Within transition-state theory on ωB97M-V//r2SCAN+rVV10, the reaction O-H* + Ru(dmbd)(CO)3 → O-Ru(CO)3(dmbd·H)* (Ru(dmbd)(CO)3 = tricarbonyl(2,3-dimethylbutadiene)ruthenium) on hydroxylated monoclinic HfO2(-111), with 2.3 terminal OH and 2.3 bridging OH per nm² (1.31 nm² cell, gas at 10 Pa) (remark: r2SCAN+rVV10 missed its lab check on sticking probabilities; a lower path may exist; the product can fall back, so it assumes a further step that takes 1 s; with estimated vibrations) is found to have a log10(r_net / s⁻¹) per site at 150 °C, competing reactions neglected of -12.4, a log10(r_net / s⁻¹) per site at 250 °C, competing reactions neglected of -12.1, a log10(r_net / s⁻¹) per site at 350 °C, competing reactions neglected of -12.8 and a log10(r_net / s⁻¹) per site at 450 °C, competing reactions neglected of -13.2. The reaction TiI4 → TiI3* + I* at a full inhibitor layer of aniline (bound by aniline → C6H6N* + ½ H2; 4.5 per nm²) on clean TiN(100) (1.78 nm² cell, gas at 10 Pa) was studied in transition-state theory on r2SCAN+rVV10 (remark: not checked against measurements; an unconfirmed saddle; the product can fall back, so it assumes a further step that takes 1 s; with estimated vibrations), where its log10(r_net / s⁻¹) per site at 250 °C, competing reactions neglected equals -19.2, its log10(r_net / s⁻¹) per site at 400 °C, competing reactions neglected equals -18.0 and its log10(r_net / s⁻¹) per site at 550 °C, competing reactions neglected equals -17.1. Within transition-state theory on optB88-vdW//r2SCAN+rVV10, the reaction CoCp(CO)2 → Co(C5H5)(CO)* + CO* (CoCp(CO)2 = dicarbonyl(cyclopentadienyl)cobalt) on pristine Co(0001) (0.84 nm² cell, gas at 10 Pa) (remark: r2SCAN+rVV10 missed its lab check on sticking probabilities; with estimated vibrations) is found to have a log10(r_net / s⁻¹) per site at 150 °C, competing reactions neglected of 4.2, a log10(r_net / s⁻¹) per site at 250 °C, competing reactions neglected of 4.0, a log10(r_net / s⁻¹) per site at 350 °C, competing reactions neglected of 3.6 and a log10(r_net / s⁻¹) per site at 450 °C, competing reactions neglected of 3.2. The reaction Ru(tmm)(CO)3 → Ru(tmm)(CO)2* + CO (Ru(tmm)(CO)3 = tricarbonyl(trimethylenemethane)ruthenium) at a full inhibitor layer of 3-hexyne (bound by hexyne + H* → C6H11*; 2.8 per nm²) on wurtzite CoO(0001) with 5.7 bridging OH per nm² (a model of native cobalt oxide) (1.40 nm² cell, gas at 10 Pa) was studied in transition-state theory on rev-vdW-DF2//r2SCAN+rVV10 (remark: not checked against measurements; from a constrained structure, not a true saddle; the final products' energy is unknown; this method nearly closes the oxide's gap; with estimated vibrations), where its log10(r_net / s⁻¹) per site at 150 °C, competing reactions neglected equals -47.8, its log10(r_net / s⁻¹) per site at 250 °C, competing reactions neglected equals -38.7 and its log10(r_net / s⁻¹) per site at 350 °C, competing reactions neglected equals -32.6. Within transition-state theory on optB88-vdW//r2SCAN+rVV10, the reaction Ru(EtCp)2 → C14H17Ru* + H* (by C-H scission; Ru(EtCp)2 = bis(ethylcyclopentadienyl)ruthenium) on clean NiAl(110) (0.92 nm² cell, gas at 10 Pa) (remark: r2SCAN+rVV10 missed its lab check on sticking probabilities; assumes that the H is carried off; crowded by its periodic images) is found to have a log10(r_net / s⁻¹) per site at 150 °C, competing reactions neglected of 1.2, a log10(r_net / s⁻¹) per site at 250 °C, competing reactions neglected of 0.9, a log10(r_net / s⁻¹) per site at 350 °C, competing reactions neglected of 0.7 and a log10(r_net / s⁻¹) per site at 450 °C, competing reactions neglected of 0.6. The reaction Ru(EtCp)2 → C14H17Ru* + H* (by C-H scission; Ru(EtCp)2 = bis(ethylcyclopentadienyl)ruthenium) at a full inhibitor layer of butylphosphonic acid (bound by BuPO3H2 + OH* → PC4H10O3* + H2O; 3.8 per nm²) on amorphous-like RuO2 layer on Ru(0001) with 3.8 surface OH per nm² (modelling Ru's native oxide) (1.57 nm² cell, gas at 10 Pa) was studied in transition-state theory on r2SCAN+rVV10 (remark: not checked against measurements; one patch of a glass that a learned potential made; the product can fall back, so it assumes a further step that takes 1 s; with estimated vibrations), where its log10(r_net / s⁻¹) per site at 150 °C, competing reactions neglected equals -27.5, its log10(r_net / s⁻¹) per site at 250 °C, competing reactions neglected equals -25.0 and its log10(r_net / s⁻¹) per site at 350 °C, competing reactions neglected equals -23.3. Within transition-state theory on optB88-vdW//r2SCAN+rVV10, the reaction Mo(PhEt)2 → Mo(PhEt)* + PhEt* (Mo(PhEt)2 = bis(ethylbenzene)molybdenum) on pristine Cu(111) (1.48 nm² cell, gas at 10 Pa) (remark: r2SCAN+rVV10 missed its lab check on sticking probabilities; a by-product's leaving isn't counted; a structure isn't fully relaxed; crowded by its periodic images; the adsorbed molecule is an ion; the path was followed in a higher electronic state; the product can fall back, so it assumes a further step that takes 1 s; the saddle covers only part of the step) is found to have a log10(r_net / s⁻¹) per site at 150 °C, competing reactions neglected of -5.1, a log10(r_net / s⁻¹) per site at 250 °C, competing reactions neglected of -1.8, a log10(r_net / s⁻¹) per site at 350 °C, competing reactions neglected of -1.6 and a log10(r_net / s⁻¹) per site at 450 °C, competing reactions neglected of -3.0. Within transition-state theory on r2SCAN+rVV10, the reaction [C4H9S]* + W(CO)6 → [C4H9S]W(CO)5* + CO at a full inhibitor layer of butanethiol (bound by BuSH → C4H9S* + ½ H2; 6.1 per nm²) on pristine W(110) (1.48 nm² cell, gas at 10 Pa) (remark: not checked against measurements; a higher saddle may lie on the way; from a constrained structure, not a true saddle; other bonds change too; the true top may be higher; with estimated vibrations) is found to have a log10(r_net / s⁻¹) per site at 150 °C, competing reactions neglected of -33.3, a log10(r_net / s⁻¹) per site at 250 °C, competing reactions neglected of -27.7 and a log10(r_net / s⁻¹) per site at 350 °C, competing reactions neglected of -23.8. The reaction O-[C3H9Si]* + Co(iPr-amd)2 → O-Co(iPr-amd)* + [C3H9Si]iPr-amd (Co(iPr-amd)2 = bis(N,N'-diisopropylacetamidinato)cobalt) at a full inhibitor layer of (dimethylamino)trimethylsilane (bound by SiMe3(NMe2) + H* → SiC3H9* + C2H7N; 0.7 per nm²) on methylated amorphous SiO2 as a model for SiOCH, with 2.8 Si–CH3 nm⁻² and 1.4 OH nm⁻² (1.45 nm² cell, gas at 10 Pa) was studied in transition-state theory on rev-vdW-DF2//r2SCAN+rVV10 (remark: not checked against measurements; one patch of a glass that a learned potential made; the slab may have a lower form; with estimated vibrations), where its log10(r_net / s⁻¹) per site at 150 °C, competing reactions neglected equals -25.5, its log10(r_net / s⁻¹) per site at 250 °C, competing reactions neglected equals -21.5 and its log10(r_net / s⁻¹) per site at 350 °C, competing reactions neglected equals -18.8. Within transition-state theory on rev-vdW-DF2//r2SCAN+rVV10, the reaction CoCp(CO)2 → C7H4CoO2* + H* (by C-H scission; CoCp(CO)2 = dicarbonyl(cyclopentadienyl)cobalt) at a full inhibitor layer of acetic acid (bound by AcOH → C2H3O2* + ½ H2; 7.6 per nm²) on bare Ru(0001) (1.57 nm² cell, gas at 10 Pa) (remark: not checked against measurements; a structure isn't fully relaxed; a surface atom is drawn up, over an unknown barrier; from a constrained structure, not a true saddle; the final products' energy is unknown; the inhibitors move aside, over an unknown barrier; with estimated vibrations) is found to have a log10(r_net / s⁻¹) per site at 150 °C, competing reactions neglected of -73.7, a log10(r_net / s⁻¹) per site at 250 °C, competing reactions neglected of -59.9 and a log10(r_net / s⁻¹) per site at 350 °C, competing reactions neglected of -50.5. Within transition-state theory on rev-vdW-DF2//r2SCAN+rVV10, the reaction N-H* + Ru(EtCp)2 → N-Ru(EtCp)* + EtCpH (Ru(EtCp)2 = bis(ethylcyclopentadienyl)ruthenium) at a full inhibitor layer of octylphosphonic acid (bound by OctPO3H2 + NH2* → PC8H18O3* + NH3; 4.3 per nm²), less one molecule per cell, on amorphous Si3N4 film surface with NH2 and NH site densities of 4.3 and 4.3 nm⁻², respectively (1.16 nm² cell, gas at 10 Pa) (remark: not checked against measurements; from a constrained structure, not a true saddle; its edge-sharing tetrahedra may be unusually reactive; one patch of a glass that a learned potential made; the final products' energy is unknown; the reference layer relaxed to a lower form; the slab has a lower form; with estimated vibrations) is found to have a log10(r_net / s⁻¹) per site at 150 °C, competing reactions neglected of -78.1, a log10(r_net / s⁻¹) per site at 250 °C, competing reactions neglected of -63.4 and a log10(r_net / s⁻¹) per site at 350 °C, competing reactions neglected of -53.4. The reaction [C4H7O]* + MoF6 → F* + [C4H7O]MoF5* at a full inhibitor layer of butanal (bound by butanal → C4H7O* + ½ H2; 5.9 per nm²) on pristine Mo(110) (1.54 nm² cell, gas at 10 Pa) was studied in transition-state theory on optB88-vdW//r2SCAN+rVV10 (remark: not checked against measurements; each molecule is taken to wait as the bound ion; from a constrained structure, not a true saddle; other bonds change too; the adsorbed precursor is ionized, so this holds only at about one per cell; the product can fall back, so it assumes a further step that takes 1 s; the top may be a constrained point on the way into the layer; with estimated vibrations), where its log10(r_net / s⁻¹) per site at 250 °C, competing reactions neglected equals -7.9, its log10(r_net / s⁻¹) per site at 400 °C, competing reactions neglected equals -7.0 and its log10(r_net / s⁻¹) per site at 550 °C, competing reactions neglected equals -7.9.